Calculated properties

Crystal & Case & Method & Remark & Surface stress along the 5.04 Å cell edge (tensile positive) [N/m] & Surface stress in the in-plane direction orthogonal to the 5.04 Å edge of the surface cell (positive values tensile) [N/m] & Magnitude of the surface shear stress along the 5.04 Å cell edge [N/m] \\
\hline
freestanding (001)-oriented tetragonal HfO$_2$ (P42/nmc) thin film with a thickness of 3 cation layers & indexing cell: 3.6 × 3.6 × 5.2 Å, adsorbates: none, symmetry: constrained & r2SCAN+rVV10 & not checked against measurements; keeps its phase only while its symmetry is held & 2.09 & 2.09 & 0.01 \\
a free-standing (001) film of 6 cation layers cut from polar orthorhombic (Pca21) Hf0.5Zr0.5O2 & polar axis c, Hf and Zr in alternate planes, with 1 × (F⁻ added on the positive face and H⁺ added on the negative face) per 26 Å² cell & r2SCAN+rVV10 & not checked against measurements & 1.64 & -0.89 & 1.25 \\